Calculated properties

| formula | symmetry | system | functional | remark | conduction-band effective mass [m_e] | measured |
|---|---|---|---|---|---|---|
| defect chalcopyrite ZnGa2Se4 | - | +2% biaxial strain in the (001) plane, other dimensions held | PBEsol | - | 0.13 | - |
| CdSn3O4 | Cm, no. 8 | - | rev-vdW-DF2 | - | 0.36 | - |
| BaCaHf2O6 | P4/mmm | on the lattice of BaSrHf2O6 | rev-vdW-DF2 | - | 0.50 | - |
| SrAl2SnO6 | R32, no. 155 | on the lattice of BaAl2SnO6 | PBEsol | - | 0.23 | - |
| pyrochlore La2Zr2O7 | - | +3% uniaxial strain along [001] | RPBE | - | 1.11 | - |
| GdScO3 | Pnma, no. 62 | +1.6% uniaxial strain along [010], other dimensions held | PBEsol | - | 3.70 | - |
| Mg4TeSe3 | R3m, no. 160 | - | PBE | - | 0.19 | - |
| TiSi7C8 | P3m1 | -4.5% biaxial strain in the (0001) plane | LDA | doubtful: the gap is so narrow that the bands may be inverted | 1.86 | - |
| LuScSi2O7 | C2 | +5.4% shear strain between [010] and [001] | PBEsol | - | 2.18 | - |
| TaSbO5 | Cmcm, no. 63 | - | PBE | - | 0.45 | - |
| CsBa2PI2 | P-6m2, no. 187 | +2.25% shear strain between [0001] and [11-20] | LDA | - | 0.37 | - |
| SnGe2SiO8 | Cmm2, no. 35 | -1% biaxial strain in the (001) plane | PBE | - | 0.23 | - |
| defect chalcopyrite HgGa2Se4 | - | +0.75% uniaxial strain along [001] | LDA | - | 0.09 | - |
| W3MoO12 | Pmm2, no. 25 | -2.4% biaxial strain in the (001) plane, other dimensions held | PBE | doubtful | 0.25 | - |
| 2H-WTe2 | - | - | LDA | - | 0.47 | - |
| cubic CdS | F-43m, no. 216 | - | r²SCAN | - | 0.14 | CdS (P63mc): electron mass = 0.2 m_e (300 K) |